Simulation summary

With r2SCAN, we obtain for a neutral vacancy on the W sublattice (v(W)) (site 3 of 3) in W3VS7Se (space group P3m1) (36-site supercell) a D(E) averaged from about 0.4 eV below to about 0.4 eV above E_F of 0.254 states/eV per atom, a spin polarization P close to the Fermi level of -18.46 %, a total spin magnetic moment of the cell of 2.94 μ_B and a maximum site-projected spin moment of 0.954 μ_B.
With WC, we obtain for MgIrZn (space group Imma) a D(E) averaged from about 0.4 eV below to about 0.4 eV above E_F of 0.546 states/eV per atom.
With BEEF-vdW, we obtain for ZrNbNiP (space group P21/m) a D(E) averaged from about 0.4 eV below to about 0.4 eV above E_F of 0.756 states/eV per atom.
With r2SCAN, we obtain for a neutral Ag vacancy in Ca4PdAu2Ag (space group R-3m) (32-atom cell) a D(E) averaged from about 0.4 eV below to about 0.4 eV above E_F of 0.550 states/eV per atom.
Calculations on a neutral vacancy on the Au sublattice (VAu) in Ti2Au (space group I4/mmm) (27-site supercell) with r2SCAN yield a D(E) averaged from about 0.4 eV below to about 0.4 eV above E_F of 0.694 states/eV per atom.
Calculations on Zr11TaCo2Ga4 (space group Amm2) with PBEsol yield a D(E) averaged from about 0.4 eV below to about 0.4 eV above E_F of 1.022 states/eV per atom.
Calculations on P substituting for Se (site 4 of 4) in a sheet of Zr3TaSe8 (6.25% P) with r2SCAN yield a D(E) averaged from about 0.4 eV below to about 0.4 eV above E_F of 0.263 states/eV per atom.
With r2SCAN+rVV10, we obtain for a neutral vacancy on the Sc sublattice (VSc) (14-fold site) in Sc2NiAl (space group Pmm2) (32-site supercell) a D(E) averaged from about 0.4 eV below to about 0.4 eV above E_F of 0.610 states/eV per atom.